BaCN2 (space group I4/mcm)
functional: r2SCAN
shear modulus: 30 GPa
Young's modulus: 77 GPa

hexagonal Cs3V2Br9 (space group P63/mmc, No. 194), u: 7.3, double counting: following, kelvin: 600
functional: PBEsol+DMFT at 600 K with U = 7.3 eV
magnetic ions' share of the states at the poorer edge of the gap by DMFT, taken as 0 if there is no gap or a wide band sets it: 77 %

Li5Cu9Al2Si4 (space group P-4m2)
functional: r2SCAN
energy of formation: -0.22 eV per atom

cubic Cr2RhO4 (space group Fd-3m, No. 227)
functional: r2SCAN
volume: 11.0 Å³ per atom

trigonal HfO(OH)Cl (space group P3m1, No. 156)
functional: r2SCAN
net moment: 0.00 μB per atom

cubic Nb3Co3N (space group Fd-3m, No. 227)
functional: PBEsol
largest atomic moment: 0.67 μB
magnetisation: 0.13 T
size of the spin polarisation at Fermi level: 10 %
lead of parallel spins over the best other order: 9 meV per magnetic atom

rhombohedral RbBiS2 (space group R-3m, No. 166)
functional: PBE
net moment: 0.00 μB per atom

tetragonal CrVO4 (chromium vanadate) (space group P43, No. 78)
functional: r2SCAN+U
density: 4.62 g/cm³
energy above competing phases: 43 meV/atom

tetragonal LiSr2Nb3O10 (space group I-4m2, No. 119)
functional: r2SCAN
density: 4.82 g/cm³
energy above competing phases: 38 meV/atom
cohesive energy: 6.35 eV/atom

ZnPtO3 (space group R-3)
functional: vdW-DF-cx
density: 9.44 g/cm³

Nb5MoN3 (space group Cm)
functional: r2SCAN
bulk modulus: 277 GPa

triclinic Li3NiF5 (space group P1, No. 1)
functional: r2SCAN+U
computed least direct gap: 5.06 eV

Ta6AuSn (space group Pm-3)
functional: PBE
energy of formation: -0.01 eV per atom

hexagonal GdInO3 (gadolinium indate) (space group P63/mmc, No. 194)
functional: r2SCAN
energy of formation: -2.77 eV per atom

Na2OsVO6 (space group C2/m)
functional: r2SCAN+U
density: 6.03 g/cm³
energy above competing phases: 47 meV/atom
states at Fermi level: 0.12 per eV per atom

orthorhombic Rb2BaNi2O5 (space group Cmcm, No. 63)
functional: r2SCAN+U
net moment: 0.00 μB per atom

cubic Ni4CuAl3 (space group Im-3m, No. 229)
functional: PBE
volume: 11.9 Å³ per atom

Hg2I3Br (space group R3m)
functional: r2SCAN
density: 4.35 g/cm³
energy above competing phases: 30 meV/atom
cohesive energy: 1.39 eV/atom

rhombohedral LaGe2SbSe6 (space group R3, No. 146)
functional: rev-vdW-DF2
net moment: 0.00 μB per atom

orthorhombic Rb2Hg3Se4 (space group Ibam, No. 72)
functional: r2SCAN
electronic permittivity by r2SCAN: 5.65

orthorhombic NaInSn (space group Pnma, No. 62)
functional: r2SCAN
volume: 28.1 Å³ per atom

rhombohedral K2NaTi3Se8 (space group R-3m, No. 166)
functional: r2SCAN
volume: 27.5 Å³ per atom

monoclinic K4WO4Te (space group Cm, No. 8)
functional: r2SCAN+rVV10
volume: 24.6 Å³ per atom

BaLa2Mn4Si4 (space group I4/mmm)
functional: r2SCAN
energy of formation: -0.50 eV per atom

chalcopyrite lithium gallium telluride
functional: DD-r2SCANH with spin-orbit coupling
computed band gap: 2.60 eV
measured: band gap = 2.41 eV (chalcopyrite, single crystal, 298 K)

KAgCuF6 (space group C2/c)
functional: r2SCAN
density: 4.07 g/cm³
cohesive energy: 3.34 eV/atom

orthorhombic KNaSe (space group Pnma, No. 62)
functional: r2SCAN+rVV10
energy of formation: -1.32 eV per atom

tetragonal Rb2Hg2Te3 (space group I4/mmm, No. 139), no spin
functional: HSEsol
energy of formation: -0.48 eV per atom

monoclinic ordered PdBr0.4Cl1.6 (space group C2/m, No. 12)
functional: r2SCAN+rVV10
net moment: 0.00 μB per atom

orthorhombic LaZn3 (space group Cmcm, No. 63)
functional: PBE
net moment: 0.00 μB per atom

orthorhombic RuIrO4 (space group Cmmm, No. 65)
functional: r2SCAN
energy of formation: -1.08 eV per atom

hexagonal Th3Ni2PdIn3 (space group P-62m, No. 189), no spin
functional: r2SCAN
bulk modulus: 104 GPa